Simulation summary

Within r2SCAN+rVV10, triclinic CaSe$_{4}$Br$_{6}$ (P$\bar{1}$) is found to have an electron mass (at 20° from the normal to the ac plane) of 0.63 m_e, an electron mass (at 18° from a) of 1.6 m_e and an electron mass (normal to the ab plane) of 12 m_e. Within r2SCAN meta-GGA, MoCo2Zn (P4/mmm) is found to have a mean Bader basin volume (Mo) of 14.0 Å³, a mean Bader basin volume (Co) of 12.2 Å³ and a mean Bader basin volume (Zn) of 11.9 Å³. cubic Ho$_{4}$Rh$_{7}$Ge$_{6}$ (Im$\bar{3}$m) was studied in r2SCAN meta-GGA, where its permittivity at 633 nm (ε1) equals 7.4 and its permittivity at 633 nm (ε2) equals 29. Within r2SCAN+rVV10, monoclinic Ti$_{4}$OTe$_{9}$I$_{4}$ (C2/c) is found to have a hole mass (along b) of 1.7 m_e, a hole mass (at 5° from [101]) of 7.4 m_e and a hole mass (at 5° from [10−1]) of 12 m_e. Within r2SCAN meta-GGA, orthorhombic Y$_{4}$PdSn$_{3}$ (Pmm2) is found to have a mean interband ε2 from 800 to 2500 nm of 30. Within r2SCAN+U, NaTi2O4 (Pnma) is found to have an interband ε2 (0.5 eV) of 0.14, an interband ε2 (0.75 eV) of 0.64, an interband ε2 (1 eV) of 1.1, an interband ε2 (1.25 eV) of 1.1, an interband ε2 (1.5 eV) of 1.1 and an interband ε2 (2 eV) of 0.64. Sr2AuZn4Si3 (P-4m2) was studied in r2SCAN meta-GGA, where its absorption of a small sphere in water (400 to 700 nm) equals 12 μm²/μm³ and its absorption of a small sphere in water (700 to 1350 nm) equals 8.2 μm²/μm³. monoclinic NiMnO$_{2}$F$_{2}$ (P2/c) was studied in r2SCAN+U, where its electron density of states mass equals 11 m_e, its effective density of conduction states at 300 K equals 9.1e+20 per cm³, its distance to the next conduction band of its spin equals 0.00 eV, its hole mass equals 8.6 m_e, its hole density of states mass equals 17 m_e and its effective density of valence states at 300 K equals 1.7e+21 per cm³. Within r2SCAN meta-GGA, tetragonal RbTcF$_{8}$ (P4/nmm) is found to have a formation energy of -2.23 eV per atom. Within r2SCAN meta-GGA, Mg3Zr2NbN6 (C2/m) is found to have an electrons per atom (filled shells, Zr 4d) of 2.2, a band centre from the Fermi level (filled shells, Zr 4d) of -4.88 eV, an electrons per atom (filled shells, Nb 4d) of 3.1, a band centre from the Fermi level (filled shells, Nb 4d) of -4.86 eV, an electrons per atom (filled shells, N 2p) of 4.4 and a band centre from the Fermi level (filled shells, N 2p) of -4.34 eV. tetragonal Ba$_{4}$AlP$_{4}$ (P4$_{2}$/nmc) was studied in r2SCAN+rVV10, where its calculated band gap equals 0.00 eV. Within r2SCAN with spin–orbit coupling, monoclinic SnHPO$_{3}$ (tin(II) phosphite) (Cc) is found to have a valence spin splitting of 0.00 meV, a valence spin splitting coefficient α of 0.06 eV Å and a conduction spin splitting of 66 meV. rhombohedral Ce$_{3}$Pr$_{5}$N$_{8}$ (R$\bar{3}$m) was studied in r2SCAN meta-GGA, where its net moment without the 4f moments of Pr equals 0.00 μB per formula unit. Within HSE06 hybrid DFT, RbZnIF2 (Cmcm) is found to have a calculated least direct gap of 4.36 eV, a calculated band gap with spin-orbit coupling of 4.08 eV and a calculated least direct gap with spin-orbit coupling of 4.08 eV. monoclinic Na$_{2}$CeMnCl$_{8}$ (P2/m) was studied in r2SCAN+U+rVV10, where its mean Bader basin volume (Na) equals 9.1 Å³, its mean Bader basin volume (Ce) equals 17.8 Å³, its mean Bader basin volume (Mn) equals 11.7 Å³ and its mean Bader basin volume (Cl) equals 32.6 Å³. Within r2SCAN meta-GGA, tetragonal Hf$_{2}$SnSb$_{3}$ (P$\bar{4}$m2) is found to have a colour CIELAB (L*) of 77, a colour CIELAB (a*) of -3, a colour CIELAB (b*) of 1 and a colour CIELAB (C*) of 3.